First-principles data

Si-site Pb at the (111) ESF in elemental silicon (Fd-3m, no. 227) (in the q = 0 charge state) was studied in PBEsol on rescaled r²SCAN geometries (VASP) (remark: not checked against measurements), where its segregation energy (on the site nearest the fault plane, negative if bound) equals -0.003 eV and its segregation energy (on the lowest site near the fault, negative if bound) equals -0.068 eV. Within LC-ωPBE-D3(BJ)/SMD//B3LYP-D4, the rupture of the Si–N linkage of Si(OH)<sub>3</sub>–NH<sub>2</sub> (a molecular model of silicon nitride) on reaction with the F⁻ ion in water (1 further explicit water, etchant at 1 mol/L, associative path) (remark: this method missed its lab check; with so few waters the separated reactants lie too high, so the etchant seems too reactive; ωB97M-V's Si-N barriers are far below those from measured etch rates) is found to have a Gibbs energy barrier at 25 °C (largest rise from the reactants or any minimum reached first) of 25.1 kJ/mol and a log10 of the Eyring rate per bond in s⁻¹ (25 °C, 1 mol/L of etchant) of 8.4. the aqueous cleavage of the Zr-O bond of Zr(OH)3-OSi(OH)3 (a cluster model of a silicate of Zr) by water (extra explicit H2O: 3, medium: pure water, reaction: hydrolysis) was studied in PBE0-D3(BJ)/SMD//B3LYP-D4 (remark: this method missed its lab check; the change with temperature is unreliable; the metal has fewer neighbors than in many solids, so may react far more easily than its film; the metal may hold too few waters; ωB97M-V's barriers on metals are below measured ones; forms with a further bridge, which can be much lower, were left out), where its log10 of the Eyring rate per bond in s⁻¹ (80 °C, in pure water) equals 6.2 and its log10 of the Eyring rate per bond in s⁻¹ (160 °C, in pure water) equals 7.2. An O atom (bonded to 4 Zn; 3.24 Å from the defect) at interstitial H (charge -1; as a hydroxyl; nearest metals Zn at 2.3 Å, Zn at 2.4 Å, Ga at 2.5 Å, Zn at 2.5 Å and Zn at 2.6 Å) in a-GaZnO (Ga:Zn = 1:5) was studied in HSE06 on r²SCAN geometries (remark: such values missed their lab check; a learned potential made the glass; it may ionize in a larger cell; metals trap two of the electrons, and in HSE06 such forms are almost never as stable as charge +1; includes a lasting rearrangement of the glass; the sign means little, as η is near 1), where its quadrupole coupling C_Q of ¹⁷O equals -1.92 MHz. Nickel in an interstitial position (Ni<sub>i</sub>) in sapphire (aluminium oxide) (in the q = 0 charge state) was studied in r2SCAN (remark: such values missed their lab check, which had only other elements), where its initial-state Al 2p binding-energy shift from the perfect crystal (one atom 3.2 Å from the defect's centre) equals 0.00 eV and its initial-state Al 2p binding-energy shift from the perfect crystal (one atom 4.8 Å from the defect's centre) equals 0.14 eV. Within transition-state theory on rev-vdW-DF2//r²SCAN+rVV10, HfCl4 adsorbed on a full inhibitor layer of acetylacetone (enol) (bound by Hacac → C5H7O2* + ½ H2; 2.7 per nm²) on clean copper (111) surface (1.48 nm² of surface per supercell) (remark: not checked against measurements; the inhibitors move aside, over an unknown barrier; with estimated vibrations) is found to have a Arrhenius activation energy of molecular desorption (250 °C) of 1.67 eV, a log10 of the rate constant of molecular desorption in s⁻¹ (150 °C) of -3.1, a log10 of the rate constant of molecular desorption in s⁻¹ (250 °C) of 0.7 and a log10 of the rate constant of molecular desorption in s⁻¹ (350 °C) of 3.3. one Ru atom on free-standing graphene with a divacancy whose 4 rim atoms are replaced by N (where it lands) was studied in r²SCAN+rVV10 (remark: this method missed its lab check), where its distance from the sheet's mid-plane equals 0.30 Å. A surface O atom (bonded to Si, and to Si of the adsorbate; 0.3 Å below the adsorbate-free surface's top heavy atom) beside the adsorbed product of the step O-Si(nPr)(OMe)2* + H → O-Si(OMe)2* + C3H8 (earlier: Si(nPr)(OMe)3 binds at O-H and loses OMe as MeOH) on α-cristobalite SiO<sub>2</sub>(101) with 4.9 Q³ silanols/nm² (adsorbed at a surface density of 0.61 × 10¹⁴ per cm²) was studied in r²SCAN+rVV10 (remark: the product may have lower forms), where its bond length O-Si equals 1.62 Å and its bond length O-Si (to the adsorbate) equals 1.62 Å. Cl on O's site next to interstitial O in monoclinic ZrO2 (P21/c) (charge -1, on the O site with 3 Zr at 2.05 to 2.16 Å, atom: Zr with 6 O at 2.07 to 2.19 Å and 1 Cl at 2.49 Å, 2.3 Å from the defect) was studied in r²SCAN ΔSCF (remark: such values missed their lab check, which had only other elements), where its core-level Zr 3d binding-energy shift (relative to the perfect crystal) equals -0.03 eV, its initial-state part of the Zr 3d shift (relative to the perfect crystal) equals 0.07 eV and its final-state (screening) part of the Zr 3d shift (relative to the perfect crystal) equals -0.10 eV. Within LAK on r²SCAN geometries, an In atom (bonded to 6 O; 3.65 Å from the defect) at an O vacancy holding two H (charge 0; as two H on metals; the missing O was bonded to 1 In and 3 Ga; nearest metals Ga at 2.1 Å, Ga at 2.1 Å, In at 2.3 Å, Ga at 2.8 Å and In at 3.5 Å) in a-InGaO (In:Ga = 1:5) (remark: such values missed their lab check, which had only other elements; a learned potential made the glass) is found to have a quadrupole coupling C_Q of ¹¹⁵In of 180 MHz. Within transition-state theory on optB88-vdW//r²SCAN+rVV10, methoxo(methyl)bis(methylcyclopentadienyl)hafnium adsorbed on a full inhibitor layer of acetic acid (bound by AcOH + NH2* → C2H3O2* + NH3; 4.3 per nm²), less one molecule per cell, on amorphous Si<sub>3</sub>N<sub>4</sub> with 4.3×10¹⁴ cm⁻² NH<sub>2</sub> and 4.3×10¹⁴ cm⁻² NH (1.16 nm² of surface per supercell) (remark: not checked against measurements; one patch of a glass that a learned potential made; the slab has a lower form; with estimated vibrations) is found to have a Arrhenius activation energy of molecular desorption (250 °C) of 1.22 eV, a log10 of the rate constant of molecular desorption in s⁻¹ (150 °C) of 4.1, a log10 of the rate constant of molecular desorption in s⁻¹ (250 °C) of 7.0 and a log10 of the rate constant of molecular desorption in s⁻¹ (350 °C) of 8.8. An In atom (bonded to 5 O; 3.26 Å from the defect) at interstitial H (charge +1; as a hydroxyl; nearest metals Ga at 2.4 Å, Zn at 2.4 Å, Zn at 2.6 Å, Zn at 2.9 Å and Zn at 3.2 Å) in a-InGaZnO<sub>4</sub> obtained at a quenching rate of 270 K ps⁻¹ was studied in r2SCAN (remark: not checked against measurements; a learned potential made the glass; without the cell's charged background, about 0.2 eV higher per unit of positive charge; with the core hole its sign may differ), where its initial-state In 1s binding-energy shift (relative to its element's mean in the defect-free film) equals 0.19 eV and its initial-state In 1s binding-energy shift (relative to the same atom without the defect) equals 0.04 eV. an O vacancy with added N near the interface of amorphous Al2O3 on amorphous InGaZn4O7 (1.0 Å into the amorphous InGaZn4O7 from interface 1) was studied in HISS (remark: one site in one model; a metastable level in HSE06; the same calculation in HSE06 missed its lab check), where its transition level above valence band of amorphous InGaZn4O7 (0/-1) equals 1.77 eV. Within r²SCAN + a Boltzmann size-effect model, Co<sub>2</sub>YSi<sub>2</sub> (I4/mmm, no. 139) (monocrystalline with (001) top facet, current flow along [100], zero surface specularity) (remark: not checked against measurements; its bulk resistivity comes from a calculation that missed its lab check) is found to have a thin-film resistivity at 295 K (5 nm thick) of 33.8 μΩ cm, a thin-film resistivity at 295 K (10 nm thick) of 26.1 μΩ cm and a thin-film resistivity at 295 K (20 nm thick) of 21.4 μΩ cm. Interstitial F in wurtzite GaN (P63mc) (charge -1) was studied in HSE06, where its distance from F to Ga (the 3 nearest Ga) equals 1.98 Å, its stretching force constant between F and Ga (the 3 nearest Ga) equals 4.6 eV/Å², its distance from F to N (the 3 nearest N) equals 2.30 Å, its stretching force constant between F and N (the 3 nearest N) equals 7.2 eV/Å², its distance from F to N (the 4th to 6th nearest N) equals 2.42 Å and its stretching force constant between F and N (the 4th to 6th nearest N) equals 5.3 eV/Å². Within PBEsol, monoclinic (P21/c) Hf0.5Zr0.5O2 with Mg on 6.25% of the cation sites and compensating vacancies on 3.12% of the O sites (clamped to the polar phase's (001) plane at +2% biaxial strain, in its own lowest orientation, one quasi-random Hf15Zr15Mg2O62 cell) (remark: not checked against measurements) is found to have a shortest edge of the pseudocubic cell of 5.121 Å, a middle edge of the pseudocubic cell of 5.141 Å and a longest edge of the pseudocubic cell of 5.318 Å.